Computed values

When AlB2-type ScB2 (-1.5% uniaxial strain along [1-100]) is calculated with DFT (PBEsol), the lowest zone-center optical phonon frequency (negative if imaginary) is 428.8 cm^-1. We ran vdW-DF on TaWS2Se2 (P-6m2) and found that its D(E) averaged from about 0.2 eV below to about 0.2 eV above E_F is 0.431 states/eV per atom.